a shorted capacitor of wurtzite Al0.67Sc0.33N (0001) between Mo(110) electrodes, 8 cation planes thick, ordered alloy with zigzag chains of the rarer cation, bcc Mo strained to fit the film, abrupt single-domain model, polarized from bottom to top, with one N vacancy in the layer of cation plane 3 from the bottom, one per 83 Å², neutral cell, planes counted from the interface that the polarization points away from / r2SCAN+rVV10 (remark: not checked against measurements) / out-of-plane polar cation-anion offset in cation plane 1 0.50 Å / out-of-plane polar cation-anion offset in cation plane 2 0.45 Å / out-of-plane polar cation-anion offset in cation plane 3 0.50 Å / out-of-plane polar cation-anion offset in cation plane 4 0.54 Å / out-of-plane polar cation-anion offset in cation plane 5 0.54 Å / out-of-plane polar cation-anion offset in cation plane 6 0.53 Å